compound, symmetry, case, functional, remark, formation energy [eV]
stishovite (SiO2), -, "neutral interstitial O, in the silicon-rich limit, using a cell of 24 atoms", DFT (LDA), doubtful: it includes the strain energy of another functional's geometry, 9.05
ordered NiAs0.5Sb0.5, "P-6m2, #187", "neutral missing As atom, pure-element reservoirs, 32-atom supercell", DFT (PBEsol), doubtful: it includes the strain energy of another functional's geometry, 2.22
CdNiO2, "R-3m, #166", "neutral missing Cd atom, pure-element reservoirs, 32-atom supercell", DFT (PBE), doubtful, 0.93
SrPd2AsP, "I4mm, #107", "neutral interstitial Sr, pure-element reservoirs, 25-atom supercell", DFT (PBEsol), -, 3.52
In2SeS, P-6m2, "neutral In vacancy (next to 1 In and 3 S), 32-atom cell, from the pure elements", DFT (LDA), doubtful: it includes the strain energy of another functional's geometry, 3.05
ordered InSb0.25P0.75, "P-43m, #215", "neutral P-on-Sb antisite defect, pure-element reservoirs, 32-atom supercell", r2SCAN+rVV10, doubtful: it includes the strain energy of another functional's geometry, -0.53
Cd2ZrO4, "Fd-3m, #227", "neutral missing Zr atom, pure-element reservoirs, 28-atom supercell", DFT (PBE), -, 14.37
SnSi2Ge3, P3m1, "neutral Si-on-Ge antisite (next to 1 Si and 3 Sn), 24-atom cell, from the pure elements", DFT (PBE), doubtful: it includes the strain energy of another functional's geometry, -0.03
HfNBr, Pmmn, "neutral Br vacancy, 24-atom cell, from the pure elements", PBE+D3(BJ), -, 4.15
Ga2AlPAs2, "Pm, #6", "neutral As-on-P antisite defect (next to 3 Al and 1 Ga), pure-element reservoirs, 24-atom supercell", DFT (r2SCAN), doubtful: it includes the strain energy of another functional's geometry, 0.23
hcp Al, P63/mmc, "neutral H interstitial, 48-atom cell, from the pure elements", WC, doubtful: it includes the strain energy of another functional's geometry, 0.61
Mg2Zn5O7, R3m, "neutral Zn-on-Mg antisite (site 1 of 2), 42-atom cell, from the pure elements", DFT (PBE), -, 2.31